Formula & Case & Theory & Remark & Result \\
\hline
atomic H adsorbed on Si-terminated C54-TiSi2(111) precovered with 10.3 Cl per nm² & periodic surface cell of 1.36 square nanometres & RPBE//rev-vdW-DF2 & the same calculation in rev-vdW-DF2 missed its lab check on clean surfaces; the surface itself rearranges; the layer rearranges into a lower form than its reference; an adsorbed state may be short-lived; the layer has a lower arrangement that the search missed; may include a further rebuilding of the surface & formation energy w.r.t. H2 gas -0.10 eV; adsorption energy relative to that on the clean surface (positive = destabilized) 0.02 eV \\
an isolated pair of neutral Fe and Ga atoms & lowest electronic state found, relative to the separate atoms & scalar-relativistic LDA & not checked against measurements & pair potential V(r) at r = 1.2 Å 33.51 eV; pair potential V(r) at r = 1.3 Å 20.49 eV; pair potential V(r) at r = 1.4 Å 11.96 eV; pair potential V(r) at r = 1.5 Å 6.518 eV; pair potential V(r) at r = 1.6 Å 2.886 eV; pair potential V(r) at r = 1.8 Å -0.752 eV \\
gaseous 1-dimethylamino-2-methyl-2-propanol (Hdmamp) & C atom (bonded to 2 H, N and C), isolated molecule & RPBE ΔSCF on r2SCAN+rVV10 geometries & - & C 1s core ionization energy (vacuum-level reference, calibrated using one measured peak) 290.98 eV; carbon 1s core-electron binding energy shift (ΔCEBE) from C bonded to 4 H in gaseous CH4 0.14 eV \\
methylated a-SiO2 slab modeling SiOCH, bearing 2.8 Si-CH3 groups and 1.4 OH groups per nm² & bis(ethylbenzene)molybdenum adsorbed, 1.45 nm² periodic slab model & transition-state theory on rev-vdW-DF2//r2SCAN+rVV10 & not checked against measurements; one patch of a glass that a learned potential made; the slab may have a lower form & Arrhenius parameter Ea of molecular desorption at 250 °C 0.67 eV; decadic logarithm of the molecular desorption rate constant in s⁻¹ at 150 °C 10.3; decadic logarithm of the molecular desorption rate constant in s⁻¹ at 250 °C 11.8; decadic logarithm of the molecular desorption rate constant in s⁻¹ at 350 °C 12.8 \\